Crystal	Space group	Case	experiment	Functional	Remark	Electron affinity (EA) [eV]
InGaSbAs(11-20) surface	P3m1	8.7 Å film	-	SCAN	-	3.96
MgO (magnesium monoxide)	Fm-3m	(110) surface, 16.5 Å film	MgO (Fm-3m): electron affinity = 0.85 eV	DFT-PBE	-	2.54
Ga$_2$AlAsSb$_2$	-	(010) slab, about 9 Å thick ({100} on the underlying tetragonal axes)	-	PW91	-	3.95
InSbSeTe$_2$	R3m	2D sheet, 1 layer	-	LDA+SOC	doubtful	4.56
SnSi$_3$(110) surface	C2/m	7.7 Å film, hydrogen-capped	-	PBE0@PBE	-	2.76
BaBiO$_2$Br(100) surface	I4mm	6.1 Å film	-	DFT-HSE06	-	2.97
CuPt-ordered InGaAs2	R3m	(11-20) surface, 6.2 Å film	-	DFT-r2SCAN	-	4.63
BaH2	Pnma	(010) surface, 10.3 Å film	-	optB88-vdW	-	1.31
4H-carborundum(10-10) surface	P6$_3$mc	10.7 Å film, hydrogen-capped	-	AM05	-	2.43
trirutile-type MgBi$_2$O$_6$(100) surface	-	7.3 Å film	-	DFT (LDA)	-	7.33
Sn$_4$GeSeTe$_4$(11-20) surface	R3m	4.3 Å film	-	DFT-PBEsol	-	3.86
HfO2	Pca21	(100) surface, 5.2 Å film	HfO2 (phase not stated): electron affinity = 2.7 eV	DFT (LDA)	doubtful: a label or description may not fit the structure that was computed	3.68
In2GaSe3	-	sheet	-	DFT-PBE	doubtful	4.43
tetragonal zirconium(IV) oxide(100) surface	-	7.1 Å film	ZrO2 (phase not stated): electron affinity = 2.07 eV	DFT (LDA)	-	2.71
InAlPAs(11-20) surface	P3m1	8.2 Å film	-	r2SCAN+D3(BJ)	-	3.73
3R-tungsten(IV) sulfide	R3m	2D sheet, 5 layers	-	optB88-vdW	doubtful	4.12